First-principles data

MgZn7O8 (P3m1); r²SCAN; volumetric mass density: 5.35 g cm⁻³; formation energy ΔE_cp relative to the most competing phases: 12 meV atom⁻¹; cohesive energy (E_coh): 3.94 eV atom⁻¹
Ta2Be3 (Cmcm), (170) surface; r²SCAN; vacuum work function: 4.79 eV
PtV₆₄Si₃₁C₃₂ (P-6m2, No. 187); r²SCAN; volumetric mass density: 5.45 g cm⁻³; formation energy ΔE_cp relative to the most competing phases: 47 meV atom⁻¹; cohesive energy (E_coh): 6.00 eV atom⁻¹; DOS(E_F): 0.51 per eV per atom
(02-21)-oriented Ga₂AuPr surface (R-3m, No. 166); r²SCAN (remark: on (02−21), C next to Pr, H to Ga and Pr); DFT-r2SCAN energy of side-by-side CH₄ dissociation products: -0.02 eV
GaCu₂BO₄ (I-4, No. 82); HSEsol; calculated bandgap energy: 1.62 eV
BaCs₂P₂O₇ (P2₁/c, No. 14); r2SCAN+rVV10; volumetric mass density: 4.37 g cm⁻³; formation energy ΔE_cp relative to the most competing phases: -8 meV atom⁻¹; cohesive energy (E_coh): 5.33 eV atom⁻¹
Suzuki-type MgNa₆Cl₈; r2SCAN+rVV10; ΔE_f: -2.17 eV atom⁻¹
AlYEr (Pnma, No. 62); r²SCAN; volumetric mass density: 6.03 g cm⁻³; formation energy ΔE_cp relative to the most competing phases: 0 meV atom⁻¹; DOS(E_F): 0.76 per eV per atom
In2Ti2O7 (C2/m), (110) surface; r²SCAN; ionization potential (IP): 7.39 eV
ZnSrPF (P4/nmm, No. 129); r2SCAN+rVV10; volumetric mass density: 4.71 g cm⁻³; formation energy ΔE_cp relative to the most competing phases: -14 meV atom⁻¹; cohesive energy (E_coh): 4.15 eV atom⁻¹
Al₇MgLa₂₄O₄₈ (Cm, No. 8); HSE06 (remark: the magnetic order is undecided); site magnetic moment (max.): 0.56 Bohr magnetons; magnetization: 0.01 T
ZnTi₃N (Cmcm, No. 63), interstitial aluminum atom; r²SCAN; change in total magnetization of the cell upon insertion of one Al atom: 0.00 Bohr magnetons
(110)-oriented G-phase Co₁₆Zr₆Ge₇ surface; r²SCAN; E_surf: 2.08 J m-2
GaAgOS (P2₁/c, No. 14); HSE06; calculated smallest direct gap: 2.07 eV
Nb₄SiTe₄ (Pbam, No. 55); r²SCAN; shear modulus: 13 GPa; Young's modulus E: 31 GPa
Pd₂₁Nd₂As₆ (Fm-3m, No. 225); r²SCAN (remark: 4f moments left out); magnetic moment per atom: 0.00 μ_B/atom
Hf₄SrN₆ (Cmcm, No. 63), neutral nitrogen vacancy; r²SCAN; vacancy-induced change in total magnetic moment: 0.00 Bohr magnetons
WMg₃₁C₄₈ (Cm, No. 8); r²SCAN; site magnetic moment (max.): 0.76 Bohr magnetons; magnetization: 0.00 T; energy advantage of parallel spin alignment over the best alternative arrangement: -2 meV per magnetic atom
BeMgSi₂P₄ (I-4, No. 82); r2SCAN, without spin-orbit coupling, over all directions; CBM effective mass: 0.39 m0
(100)-oriented Ga₂AuZr surface (P4/mmm, No. 123); GGA-PBEsol; E_surf: 1.59 J m-2
Zn₃MgTe₄ (I-42m, No. 121); r²SCAN; volumetric mass density: 5.08 g cm⁻³; formation energy ΔE_cp relative to the most competing phases: 12 meV atom⁻¹; cohesive energy (E_coh): 2.57 eV atom⁻¹
InScS₃ (I4₁/amd, No. 141); HSE06; magnetic moment per atom: 0.00 μ_B/atom
(001)-oriented Al₂Ba₃Si₂ surface (Immm, No. 71); r²SCAN; vacuum work function: 1.65 eV
Ga₅Sc₃O₁₂ (Ia-3d, No. 230); HSE06; calculated smallest direct gap: 5.45 eV